With DFT-PBEsol, we obtain for polar orthorhombic (Pca21) Hf0.5Zr0.5O2 with Ce on 25% of the cation sites (stress-free, one quasi-random Hf12Zr12Ce8O64 cell, single domain, axis 1 the long one and 3 along the polarization as counted from fluorite) (remark: not checked against measurements; functionals disagree widely) a piezoelectric constant e33 of -0.85 C/m².
Calculations on Cl atom elimination from TaCl5(NH3) upon gas-phase electron capture to leave the TaCl4(NH3)⁻ anion with ωB97M-V//ωB97X-D3(BJ) (remark: not checked against measurements) yield a thermochemical threshold energy at 0 K of 1.99 eV.
With r²SCAN ΔSCF on r²SCAN+rVV10 geometries, we obtain for an N atom (bonded to 2 H and N, and to Si of the surface) of intact adsorbed N2H4 on bare CoSi2(111), ending in a Si-Co-Si trilayer (coverage 0.91 per nm²) (remark: not checked against measurements) a core-level N 1s binding-energy shift (relative to N bonded to 2 H and N in gaseous N2H4, after adding the adsorbate-free surface's work function) of 0.80 eV, an initial-state part of the N 1s shift (relative to N bonded to 2 H and N in gaseous N2H4, after adding the adsorbate-free surface's work function) of 4.10 eV and a final-state (screening) part of the N 1s shift (relative to N bonded to 2 H and N in gaseous N2H4, after adding the adsorbate-free surface's work function) of -3.30 eV.
With ωB97M-V//r²SCAN+rVV10, we obtain for the reaction CCTBA → CO* + C11H10Co2O5* (dissociative adsorption) on bare (0001) surface of α-Al2O3 (1.37 nm² cell) (remark: r2SCAN+rVV10 missed its lab check on barriers; a lower path may exist; its electronic state is in doubt) a transition-state energy (relative to the separated reactants) of 0.12 eV and a reverse barrier of 0.58 eV.
Calculations on CH2C(C)CH2 adsorbed on Ru(10-15) with r²SCAN+rVV10//rev-vdW-DF2 (remark: the same calculation in rev-vdW-DF2 missed its lab check) yield a formation energy (against CH4(g) and H2(g)) of 2.38 eV.
With ωB97X-D3(BJ), we obtain for gaseous RhFCl⁻ (triplet, anion of: chlorofluororhodium) a harmonic wavenumber (mode 1 of 4 in ascending order) of 98 cm-1, a harmonic wavenumber (mode 2 of 4 in ascending order) of 99 cm-1, a harmonic wavenumber (mode 3 of 4 in ascending order) of 303 cm-1 and a harmonic wavenumber (mode 4 of 4 in ascending order) of 477 cm-1.
With DFT-PBEsol, we obtain for the band of the umbrella of CH3 bonded to Si (3 modes per cell) at the reacting site after the step Ge-H* + SiMe3(NMe2) → Ge-SiMe3* + HNMe2 on H-terminated Ge(100)-(2×1) (one H per dimer atom) (1.3 nm² cell) (remark: not checked against measurements; the product may have lower forms) an infrared intensity (per cell, field normal to the surface) of 5.2 km/mol.
Calculations on the reaction Si-CH3 + NH3 → Si-NH2 + CH4 of one molecule with one Si-CH3 bond in amorphous hydrogenated silicon carbonitride (a-SiCN:H) containing 39 at.% hydrogen (Si36N22C28H54 model) (lowest found in a search over such bonds) with r²SCAN on r²SCAN+rVV10 geometries (remark: the same calculation in r2SCAN+rVV10 missed its lab check on reaction energies; the glass is a bond-switching model) yield a reaction energy (from the free gas and the empty glass, with the by-product removed to the gas, negative if favourable) of -1.06 eV.
With r²SCAN-D4//ωB97X-D3(BJ), we obtain for Br atom elimination from SiHBrI2 upon gas-phase electron capture to leave the SiHI2⁻ anion (remark: not checked against measurements) a thermochemical threshold energy at 0 K of 1.06 eV.
Calculations on *MoOF3 → *MoOF2 + *F over Mo(110) with rev-vdW-DF2 yield a Mo-F distance in the transition state (breaking bond) of 2.38 Å, a magnitude of the transition state's imaginary frequency (rigid slab) of 72 cm-1, a net Bader charge on the adsorbate in the transition state of -1.80 e and a zero-point correction to the forward barrier of -0.02 eV.
With r²SCAN+rVV10, we obtain for Pca2₁ ZrO2 ((001) film at +3% biaxial strain, uniform polarization reversal with the polar and spacer layers swapping roles) a volume per cation site (at the transition state) of 35.65 Å³ and a computed band gap (at the transition state) of 4.50 eV.
Calculations on CH3C(CH)CH2* → CH3C(C)CH2* + H* on the Al-terminated Al3Ta(110) surface with harmonic transition-state theory on rev-vdW-DF2 (remark: this method missed its lab check on barriers) yield a log10 of the forward rate constant in s⁻¹ (200 °C) of 6.1, a log10 of the forward rate constant in s⁻¹ (300 °C) of 7.4, a log10 of the forward rate constant in s⁻¹ (400 °C) of 8.2 and a log10 of the backward rate constant in s⁻¹ (300 °C, per site at unit coverages) of 9.8.
With PBE0-D3(BJ)/SMD//B3LYP-D4, we obtain for the Si-N bond-breaking reaction in wet etching of silicon nitride by aqueous HF plus H3O⁺ (cluster model SiF3-NHSiH3) (3 further explicit waters, etchant at 1 mol/L, its parts already together, associative path) (remark: this method missed its lab check; no saddle was found, so a constrained structure stands in for it) a Gibbs energy of the third transition state relative to the separated reactants (Si-N breaks, 25 °C) of 19.1 kJ/mol.
Calculations on the reaction P-O + NH3 → P-NH2 + H-O of one molecule with one P-O bond in B/P co-doped amorphous silica (3 B and 2 P per 14 Si, Si28B6P4O75 supercell) (at one 1.58 Å bond picked for a low transition state and for a low product, with the attacked P bonded to 4 O, and the leaving O to 1 P and 1 Si at an angle of 122° to the bond) with r²SCAN on r²SCAN+rVV10 geometries (remark: not checked against measurements; the glass is a bond-switching model; other bonds change too) yield an energy of the molecule beside the bond before it reacts (relative to the free gas and the empty glass) of -0.74 eV.
With PBE0-D3(BJ)/SMD//B3LYP-D4 with 12 explicit outer waters, we obtain for the ligand substitution [Zr(OH)2(H2O)6]²⁺ + NH2OH ⇄ [Zr(NH2O)(OH)(H2O)5]²⁺ + 2 H2O in aqueous medium (ligand, in any protonation state: hydroxylamine) (remark: not checked against measurements, and ωB97M-V/SMD's mean absolute error on binding constants is 1.8 log units) a log10 of the equilibrium constant at 25 °C of 9.0.
With PW6B95-D3(BJ)//ωB97X-D3(BJ), we obtain for the gas-phase silylation reaction Nb(CH3)3Cl2 + SiH4 → Nb(SiH3)(CH3)2Cl2 + CH4 (remark: not checked against measurements) a reaction enthalpy at 298 K of -23.7 kJ/mol.
With DFT (r2SCAN), we obtain for an In atom (bonded to 6 O; 3.37 Å from the defect) at an O vacancy holding one H (charge +1; as H on metal; the missing O was bonded to 4 In; nearest metals In at 2.1 Å, In at 2.2 Å, In at 2.3 Å, In at 2.6 Å and In at 3.5 Å) in a-InGaZnO (In:Ga:Zn = 10:1:1) (remark: not checked against measurements; a learned potential made the glass; without the cell's charged background, about 0.2 eV higher per unit of positive charge; with the core hole its sign may differ) an initial-state In 1s binding-energy shift (relative to its element's mean in the defect-free film) of 0.05 eV and an initial-state In 1s binding-energy shift (relative to the same atom without the defect) of 0.15 eV.
Calculations on Na on Ga's site in zinc-blende GaP (F-43m) (charge -2, no free-carrier scattering, 1e20 defects/cm³) with HSE06 (partly with r²SCAN force constants) + T-matrix and Boltzmann transport (remark: the same calculation in r2SCAN missed its lab check on dopants that give free carriers; the defect's scattering is probably a little low) yield a lattice thermal conductivity at 300 K (free paths limited by boundaries to 20 nm) of 6.09 W/(m K), a lattice thermal conductivity at 300 K (free paths limited by boundaries to 100 nm) of 12.3 W/(m K) and a lattice thermal conductivity at 300 K (free paths limited by boundaries to 1000 nm) of 21.2 W/(m K).
With r²SCAN+rVV10//rev-vdW-DF2, we obtain for Mo(OH)* → MoO* + H* on the Si-terminated Mo5Si3(110) surface (remark: this method puts whole depositions too far uphill) a reaction energy (each species adsorbed separately) of -0.17 eV.
Calculations on the gas-phase reaction RhCl3 + SiH4 → RhHCl2 + SiH3Cl with ωB97M-V//PBE0-D3(BJ) (remark: not checked against measurements; unsure, as CCSD(T) disagrees; a ground state's spin is unsure) yield a reaction enthalpy at 298 K of -104.5 kJ/mol, a Gibbs energy of reaction at 298 K and 1 bar of -112 kJ/mol, a Gibbs energy of reaction at 500 K and 1 bar of -117 kJ/mol and a Gibbs energy of reaction at 700 K and 1 bar of -123 kJ/mol.
Calculations on SiCl4 on fluorinated rutile SnO2(110) (4.7 terminal F and 4.7 bridging F per nm²) (coverage 0.78 per nm², intact) with RPBE-D3//r²SCAN+rVV10 (remark: not checked against measurements; depends on the slab's thickness; at best metastable, as a reacted form is lower in r2SCAN+rVV10) yield an adsorption energy (negative if bound) of -0.35 eV.
Calculations on tin diffusing by the vacancy mechanism in tetragonal dititanium nitride (P42/mnm) (on Ti's site, paired with a vacancy of Ti) with optB86b-vdW on r²SCAN geometries (remark: the same calculation in r2SCAN missed its lab check) yield an activation energy of diffusion at a fixed vacancy concentration of 0.85 eV.
Calculations on Pd-site Al in amorphous Pd80Si20 (mean over sites) with PBEsol on r²SCAN geometries (remark: the same calculation in r2SCAN missed its lab check; a learned potential made the glass; some hops end in hardly any well; some hops differ from the host atom's; sites were chosen for an easy hop of the host's atom) yield an activation energy of the vacancy hop relative to Pd's own (barrier difference less binding) of -0.03 eV.
Calculations on a nearest-neighbor O_i–H_i pair in ferroelectric orthorhombic hafnium oxide (charge 0, spin 1/2, about C1 symmetry, nucleus: Hf with 7 O at 2.02 to 2.24 Å, 2.08 Å from the atom with the most spin) with hybrid DFT (HSE06) (remark: this charge is never the stable one; the electron may be partly the host's own) yield a net spin on the atom (in its Voronoi cell) of -0.014 electrons, a net s spin on the atom (in its PAW sphere) of -0.001 electrons, a net p spin on the atom (in its PAW sphere) of -0.001 electrons and a net d spin on the atom (in its PAW sphere) of -0.013 electrons.
Calculations on orthorhombic NaPd3H2 (Cmmm) (r2SCAN structure, axes c < a < b) with DFT (r2SCAN) yield a product ρλ of resistivity and mean free path (constant mean free path, along a) of 23.8 ×10⁻¹⁶ Ω m², a product ρλ of resistivity and mean free path (constant mean free path, along b) of 18.5 ×10⁻¹⁶ Ω m², a product ρλ of resistivity and mean free path (constant mean free path, along c) of 10.4 ×10⁻¹⁶ Ω m² and a product ρλ of resistivity and mean free path (constant mean free path, from the conductivity's mean over directions) of 15.6 ×10⁻¹⁶ Ω m².
Calculations on the gas-phase reaction [TaF5]2 → 2 TaF5 with a collision-limit estimate on r²SCAN-D4//PBE0-D3(BJ) (remark: not checked against measurements) yield a log10 of an upper bound on the high-pressure rate constant in s⁻¹ (200 °C) of 7.5, a log10 of an upper bound on the high-pressure rate constant in s⁻¹ (300 °C) of 9.4 and a log10 of an upper bound on the high-pressure rate constant in s⁻¹ (400 °C) of 10.8.
With PBEsol on HSE06 geometries, we obtain for Y_Si in diamond cubic silicon (Fd-3m) (charge 0, spin 1/2, about C1 symmetry, nucleus: Si with 4 Si at 2.36 to 2.37 Å, 3.07 Å from the atom with the most spin, mean of 2 alike) (remark: sensitive to the k-mesh) a net spin on the atom (in its Voronoi cell) of 0.017 electrons.
Calculations on a (001)-stacked superlattice of MgO and BeO, both in the sodium chloride structure (1 and 1 cation planes in turn, stress-free) with HSE06 on r²SCAN+rVV10 geometries (remark: not checked against measurements; the rock-salt cell is probably only metastable) yield an energy relative to 0.5 rock-salt MgO + 0.5 wurtzite BeO of 459.2 meV per formula unit.
Calculations on a pair of neutral B and Mg atoms in vacuum (lowest electronic state found, spin-unrestricted) with scalar-relativistic r²SCAN yield an expectation value of S² (0.3 Å apart) of 3.75, an expectation value of S² (0.35 Å apart) of 3.75, an expectation value of S² (0.4 Å apart) of 3.75, an expectation value of S² (0.45 Å apart) of 3.75, an expectation value of S² (0.5 Å apart) of 3.75 and an expectation value of S² (0.6 Å apart) of 3.75.
With LAK on r²SCAN geometries, we obtain for an O atom (bonded to 1 In and 3 Zn; 3.39 Å from the defect) at an O vacancy (charge 0; the missing O was bonded to 3 In; nearest metals In at 1.8 Å, In at 1.9 Å, In at 2.7 Å, Zn at 3.0 Å and Zn at 3.3 Å) in In-Zn-O in the amorphous phase (In:Zn at. ratio 1:1) (remark: such values missed their lab check; a learned potential made the glass) a quadrupole coupling C_Q of ¹⁷O of -2.03 MHz.
With a collision-limit estimate on PBE0-D3(BJ), we obtain for the gas-phase reaction PH2(SiH3) → PH2 + SiH3 (remark: not checked against measurements) a log10 of an upper bound on the high-pressure rate constant in s⁻¹ (200 °C) of -14.5, a log10 of an upper bound on the high-pressure rate constant in s⁻¹ (300 °C) of -8.9 and a log10 of an upper bound on the high-pressure rate constant in s⁻¹ (400 °C) of -5.0.
With DD-PBE0, we obtain for a peroxide defect formed by hole self-trapping (charge state +2) in a-In2O3 (on atoms within a few Å of an O site at the top of the valence band, originally bonded to In at 2.05 Å, In at 2.07 Å, In at 2.08 Å) (remark: a learned potential made the glass; not checked against measurements, and a related check on crystals missed; one site in one model; includes a lasting rearrangement of the glass) a transition level below conduction band (+2/0) of 1.37 eV and a transition level above valence band (+2/0) of 1.30 eV.